Computed values

Q: What does r2SCAN+U give for LaCoAsO6 (space group C2)?
A: The elastic modulus c11 is 302 GPa, the elastic modulus c12 is 131 GPa, the elastic modulus c13 is 105 GPa, the elastic modulus c22 is 296 GPa, the elastic modulus c23 is 101 GPa and the elastic modulus c33 is 229 GPa.